[r²SCAN ΔSCF] amorphous Ga2O3, Ga atom (neighbours O at 1.84, 1.91, 1.97 and 2.01 Å; H at 1.71 Å; nearest metal Ga at 2.85 Å; 1.71 Å from the defect) at an O vacancy holding two H (charge +2; as one H on metal and a hydroxyl; the missing O was bonded to 3 Ga; nearest metals Ga at 1.8 Å, Ga at 1.9 Å, Ga at 2.4 Å, Ga at 3.1 Å and Ga at 3.5 Å) (remark: not checked against measurements; a learned potential made the glass; without the cell's charged background, about 0.2 eV higher per unit of positive charge): core-level Ga 2p binding-energy shift (relative to its element's mean in the defect-free film) = 0.49 eV
[r²SCAN-D4 on a saddle from the learned potential OrbMol-v2] silyl-transfer reaction NbCl5 + Si2H6 → Nb(SiH3)Cl4 + SiH3Cl in the gas phase (remark: not checked against measurements; DFT didn't confirm this saddle): transition-state electronic energy relative to the separated reactants (singlet path) = 109.6 kJ/mol
[harmonic transition-state theory on r²SCAN+rVV10//rev-vdW-DF2] the reaction CH3C(CH)CC(CH)CH3* + O* → CH3C(C)CC(CH)CH3* + OH* on Ru(10-11) (remark: the same calculation in rev-vdW-DF2 missed its lab check on barriers; close to its periodic image, so may depend on the cell's size): log10 of the forward rate constant in s⁻¹ (200 °C, per site at unit coverages) = -0.4, log10 of the forward rate constant in s⁻¹ (300 °C, per site at unit coverages) = 2.0, log10 of the forward rate constant in s⁻¹ (400 °C, per site at unit coverages) = 3.7, log10 of the backward rate constant in s⁻¹ (300 °C, per site at unit coverages) = 3.7
[r²SCAN+rVV10] amorphous SiO2 with a surface OH concentration of 4.1 × 10¹⁴ cm⁻², etch step (*O)2Si(OH)2 + H3PO4(g) → (*O)Si(OH)2(OPO(OH)2) + *OH (H3PO4 breaking the Si-O back bond; once the site has reacted with 1 H2O), Si center with Si-O distances of 1.61, 1.63, 1.63 and 1.63 Å before reaction, 1.63 Å bond cleaved, 1.45 nm² simulation cell (remark: one patch of a glass that a learned potential made; one site of one small amorphous model; the surface is metastable, as it has a lower form): length of the new Si-O bond in the product = 1.63 Å, length of the new O-H bond in the product = 1.02 Å
[r2SCAN] InGaZnO4 (P2/m, no. 10), H_i–V_O complex, ordered cation arrangement, at the O site with 3 In and 1 Zn nearest neighbours, mean distance 2.12 Å, net magnetization 1 μB in charge state +2 and 0 μB in charge state +1, metastable structure in charge state +1 (remark: one charge is never the lowest (negative U); the pair isn't bound at some charges; such values missed their lab check): relaxation energy (charge +2, from the geometry of charge +1) = 1.15 eV, relaxation energy (charge +1, from the geometry of charge +2) = 0.78 eV
[B2GP-PLYP-D3(BJ)//ωB97X-D3(BJ)] gas-phase dissociative electron attachment e⁻ + Ir(hfac)(CO) → Ir(hfac)⁻ + CO, hfac: hexafluoroacetylacetonato (remark: not checked against measurements): thermochemical threshold energy at 0 K = 1.63 eV
[optB88-vdW//rev-vdW-DF2] MoCl adsorbed on Mo(110) with an Cl precoverage of 7.1 nm⁻², surface cell area 1.12 nm² (remark: the same calculation in rev-vdW-DF2 missed its lab check on clean surfaces): formation energy (against Mo(s), HCl(g) and H2(g)) = 0.17 eV, change in adsorption energy from the clean surface (positive if weaker) = 1.04 eV
[RPBE ΔSCF on r²SCAN+rVV10 geometries] clean RuAl(110) slab, surface Ru atom (bonded to 6 Al and 4 Ru, and to 3 C of the adsorbate; 0.3 Å above the adsorbate-free surface's top heavy atom) beside reacted thiophene (rearranged), areal coverage of 1.00 per square nanometer (remark: its lab check passed, but had no case like this; other products may be lower): core-level Ru 3d5/2 binding-energy shift (relative to the substrate's own line) = 0.52 eV
[rev-vdW-DF2//r²SCAN+rVV10] a-Si3N4 with 4.3 NH2/nm² and 4.3 NH/nm², reaction N-H* + Si2H6 → N-SiH2(SiH3)* + H2, 1.16 nm² supercell (remark: not checked against measurements; its edge-sharing tetrahedra may be unusually reactive; one patch of a glass that a learned potential made; the slab has a lower form): reaction energy (from the separated reactants to the adsorbed products) = -0.67 eV, reaction energy (from the separated reactants to the separated products) = -0.61 eV, desorption energy of the gaseous product = 0.06 eV
[r²SCAN + a Boltzmann size-effect model] H-phase Ti2AlC, Fuchs–Sondheimer p = 0, no grain-boundary scattering, averaged over orientations (remark: not checked against measurements; its bulk resistivity comes from a calculation that missed its lab check): thin-film resistivity at 295 K (5 nm thick) = 42.0 μΩ cm, thin-film resistivity at 295 K (10 nm thick) = 29.5 μΩ cm, thin-film resistivity at 295 K (20 nm thick) = 22.7 μΩ cm, thin-film resistivity at 295 K (50 nm thick) = 18.6 μΩ cm
[rev-vdW-DF2] reaction Al(N(CH3)2)2(CH3)* → Al(N(CH3)2)2* + CH3* on Al-terminated Al3Ti(110) (remark: this method missed its lab check): activation barrier from the adsorbed reactant = 0.72 eV, energy of the transition state relative to the gas-phase reactant = -1.89 eV
[a mean-field microkinetic model on optB88-vdW//rev-vdW-DF2 (worse than guessing on published processes)] thermal ALD Rh on Rh(111), pulse sequence [RhCl(PF3)2]2 → O3 → H2, doses: 10 Pa for 2 s then 100 Pa for 10 s then 100 Pa for 10 s, with 5 s purges (remark: this model missed its lab check; near this end, the cycles swing, perhaps falsely, and their mean is taken): lowest temperature of the ALD window (scanned from 50 to 400 °C) = 100 °C